DFT results

Q: What does r2SCAN meta-GGA give for HfCo2Si2 in I4/mmm?
A: The elongation of the equilibrium crystal shape is 1, the flatness of the equilibrium crystal shape is 1.291, the area fraction of the dominant facet family in the Wulff shape is 42 %, the ⟨γ⟩_Wulff is 2.31 J m⁻², the formation energy of a 5 nm nanoparticle is -0.448 eV atom⁻¹ and the sphericity of the equilibrium crystal shape is 0.94.

Q: What does r2SCAN+rVV10 give for Cu8Ge in I4/mmm, tetragonal?
A: The elongation of the equilibrium crystal shape is 1.03, the flatness of the equilibrium crystal shape is 1, the area fraction of the dominant facet family in the Wulff shape is 51 %, the ⟨γ⟩_Wulff is 1.73 J m⁻², the formation energy of a 5 nm nanoparticle is 0.164 eV atom⁻¹ and the sphericity of the equilibrium crystal shape is 0.95.

Task: estimate the r2SCAN meta-GGA result for La2Ru in Pnma, orthorhombic.
Answer: elongation of the equilibrium crystal shape 1.13, flatness of the equilibrium crystal shape 1.05, area fraction of the dominant facet family in the Wulff shape 23 %, ⟨γ⟩_Wulff 0.82 J m⁻², formation energy of a 5 nm nanoparticle -0.140 eV atom⁻¹ and sphericity of the equilibrium crystal shape 0.95

Q: What does r2SCAN meta-GGA give for n = 2 Ruddlesden–Popper Sr3Ti2O7?
A: The elongation of the equilibrium crystal shape is 1, the flatness of the equilibrium crystal shape is 1.33, the area fraction of the dominant facet family in the Wulff shape is 40 %, the ⟨γ⟩_Wulff is 0.97 J m⁻², the formation energy of a 5 nm nanoparticle is -3.288 eV atom⁻¹ and the sphericity of the equilibrium crystal shape is 0.88.

Q: What does r2SCAN meta-GGA give for Ba3Sc2O7 in I4/mmm (remark: with most of the surface rearranged)?
A: The elongation of the equilibrium crystal shape is 1, the flatness of the equilibrium crystal shape is 1.12, the ⟨γ⟩_Wulff is 0.59 J m⁻², the formation energy of a 5 nm nanoparticle is -2.942 eV atom⁻¹ and the sphericity of the equilibrium crystal shape is 0.874.

Q: What does r2SCAN meta-GGA give for Er4P3Te in P6_3/mmc, hexagonal?
A: The elongation of the equilibrium crystal shape is 1, the flatness of the equilibrium crystal shape is 1.09, the ⟨γ⟩_Wulff is 1.23 J m⁻², the formation energy of a 5 nm nanoparticle is -1.621 eV atom⁻¹, the sphericity of the equilibrium crystal shape is 0.95 and the contribution of {0001} to the surface area of the equilibrium crystal shape (ECS) is 14.1 %.

Task: estimate the r2SCAN meta-GGA result for Y4GaN3 in P6_3/mmc, hexagonal.
Answer: elongation of the equilibrium crystal shape 1.15, flatness of the equilibrium crystal shape 1, area fraction of the dominant facet family in the Wulff shape 36 %, ⟨γ⟩_Wulff 1.531 J m⁻², formation energy of a 5 nm nanoparticle -1.373 eV atom⁻¹ and sphericity of the equilibrium crystal shape 0.96

Q: What does r2SCAN meta-GGA give for Na2Ti2Sb2O in I4/mmm, tetragonal?
A: The elongation of the equilibrium crystal shape is 1, the flatness of the equilibrium crystal shape is 2.84, the area fraction of the dominant facet family in the Wulff shape is 56 %, the ⟨γ⟩_Wulff is 0.457 J m⁻², the formation energy of a 5 nm nanoparticle is -1.165 eV atom⁻¹ and the sphericity of the equilibrium crystal shape is 0.78.

Task: estimate the r2SCAN meta-GGA result for Ba4Ga2O7 in P2_1/c, monoclinic.
Answer: elongation of the equilibrium crystal shape 1.06, flatness of the equilibrium crystal shape 1.29, area fraction of the dominant facet family in the Wulff shape 33 %, ⟨γ⟩_Wulff 0.74 J m⁻², formation energy of a 5 nm nanoparticle -2.549 eV atom⁻¹ and sphericity of the equilibrium crystal shape 0.89

Q: What does r2SCAN meta-GGA give for CrB-type NbB in Cmcm, orthorhombic?
A: The elongation of the equilibrium crystal shape is 1.02, the flatness of the equilibrium crystal shape is 1.06, the area fraction of the dominant facet family in the Wulff shape is 39 %, the ⟨γ⟩_Wulff is 3.31 J m⁻², the formation energy of a 5 nm nanoparticle is -0.552 eV atom⁻¹ and the sphericity of the equilibrium crystal shape is 0.95.

Task: estimate the r2SCAN meta-GGA result for ZnMn2Se4 in Fd-3m, cubic.
Answer: elongation of the equilibrium crystal shape 1, flatness of the equilibrium crystal shape 1, ⟨γ⟩_Wulff 0.471 J m⁻², formation energy of a 5 nm nanoparticle -0.689 eV atom⁻¹ and sphericity of the equilibrium crystal shape 0.96

Task: estimate the r2SCAN+rVV10 result for CaGe3 in I4/mmm, tetragonal.
Answer: elongation of the equilibrium crystal shape 1.09, flatness of the equilibrium crystal shape 1, area fraction of the dominant facet family in the Wulff shape 31 %, ⟨γ⟩_Wulff 0.786 J m⁻², formation energy of a 5 nm nanoparticle -0.161 eV atom⁻¹ and sphericity of the equilibrium crystal shape 0.96

Task: estimate the r2SCAN meta-GGA result for BaIn2F8 in C2/m, monoclinic.
Answer: elongation of the equilibrium crystal shape 1.12, flatness of the equilibrium crystal shape 1.07, area fraction of the dominant facet family in the Wulff shape 27 %, ⟨γ⟩_Wulff 0.504 J m⁻², formation energy of a 5 nm nanoparticle -3.168 eV atom⁻¹ and sphericity of the equilibrium crystal shape 0.92

Q: What does r2SCAN meta-GGA give for Y2O2(O2) in C2/m?
A: The elongation of the equilibrium crystal shape is 1.14, the flatness of the equilibrium crystal shape is 1.001, the area fraction of the dominant facet family in the Wulff shape is 58 %, the ⟨γ⟩_Wulff is 1.02 J m⁻², the formation energy of a 5 nm nanoparticle is -3.113 eV atom⁻¹ and the sphericity of the equilibrium crystal shape is 0.84.

Q: What does r2SCAN meta-GGA give for YMoB3 in P21/m?
A: The elongation of the equilibrium crystal shape is 1.04, the flatness of the equilibrium crystal shape is 1, the area fraction of the dominant facet family in the Wulff shape is 27 %, the ⟨γ⟩_Wulff is 2.293 J m⁻², the formation energy of a 5 nm nanoparticle is -0.437 eV atom⁻¹ and the sphericity of the equilibrium crystal shape is 0.93.

Q: What does r2SCAN meta-GGA give for Y2SiTe in I41/amd?
A: The elongation of the equilibrium crystal shape is 1.16, the flatness of the equilibrium crystal shape is 1, the area fraction of the dominant facet family in the Wulff shape is 49 %, the ⟨γ⟩_Wulff is 0.64 J m⁻², the formation energy of a 5 nm nanoparticle is -1.093 eV atom⁻¹ and the sphericity of the equilibrium crystal shape is 0.86.

Q: What does r2SCAN+rVV10 give for Li2Ni2C in P4/mmm, tetragonal?
A: The elongation of the equilibrium crystal shape is 1, the flatness of the equilibrium crystal shape is 1.25, the area fraction of the dominant facet family in the Wulff shape is 30 %, the ⟨γ⟩_Wulff is 1.38 J m⁻², the formation energy of a 5 nm nanoparticle is 0.086 eV atom⁻¹ and the sphericity of the equilibrium crystal shape is 0.92.

Task: estimate the r2SCAN+rVV10 result for Dy2PtSn in P2_1/m, monoclinic.
Answer: elongation of the equilibrium crystal shape 1.06, flatness of the equilibrium crystal shape 1.059, area fraction of the dominant facet family in the Wulff shape 27 %, ⟨γ⟩_Wulff 1.21 J m⁻², formation energy of a 5 nm nanoparticle -0.893 eV atom⁻¹ and sphericity of the equilibrium crystal shape 0.91

Task: estimate the r2SCAN meta-GGA result for Co2TiSi in Fm-3m.
Answer: elongation of the equilibrium crystal shape 1, flatness of the equilibrium crystal shape 1, ⟨γ⟩_Wulff 2.483 J m⁻², formation energy of a 5 nm nanoparticle -0.452 eV atom⁻¹ and sphericity of the equilibrium crystal shape 0.93

Q: What does r2SCAN meta-GGA give for FeNiSi in Pnma, orthorhombic?
A: The elongation of the equilibrium crystal shape is 1.017, the flatness of the equilibrium crystal shape is 1.05, the area fraction of the dominant facet family in the Wulff shape is 30 %, the ⟨γ⟩_Wulff is 2.03 J m⁻², the formation energy of a 5 nm nanoparticle is -0.172 eV atom⁻¹ and the sphericity of the equilibrium crystal shape is 0.95.

Task: estimate the r2SCAN+rVV10 result for Sr3Au11 in Immm, orthorhombic.
Answer: elongation of the equilibrium crystal shape 1.01, flatness of the equilibrium crystal shape 1.06, area fraction of the dominant facet family in the Wulff shape 49 %, ⟨γ⟩_Wulff 0.965 J m⁻², formation energy of a 5 nm nanoparticle -0.360 eV atom⁻¹ and sphericity of the equilibrium crystal shape 0.95

Q: What does r2SCAN+rVV10 give for HgGeSb2 in I-42d, tetragonal?
A: The elongation of the equilibrium crystal shape is 1.01, the flatness of the equilibrium crystal shape is 1, the area fraction of the dominant facet family in the Wulff shape is 23 %, the ⟨γ⟩_Wulff is 0.521 J m⁻², the formation energy of a 5 nm nanoparticle is 0.221 eV atom⁻¹ and the sphericity of the equilibrium crystal shape is 0.98.

Q: What does r2SCAN+rVV10 give for hexagonal GaTe?
A: The elongation of the equilibrium crystal shape is 1, the flatness of the equilibrium crystal shape is 4.68, the area fraction of the dominant facet family in the Wulff shape is 70 %, the ⟨γ⟩_Wulff is 0.28 J m⁻², the formation energy of a 5 nm nanoparticle is -0.315 eV atom⁻¹ and the sphericity of the equilibrium crystal shape is 0.64.

Q: What does r2SCAN meta-GGA give for Ta2Al4C5 in R-3m, rhombohedral?
A: The elongation of the equilibrium crystal shape is 1, the flatness of the equilibrium crystal shape is 1.433, the area fraction of the dominant facet family in the Wulff shape is 62 %, the ⟨γ⟩_Wulff is 1.46 J m⁻², the formation energy of a 5 nm nanoparticle is -0.198 eV atom⁻¹ and the sphericity of the equilibrium crystal shape is 0.83.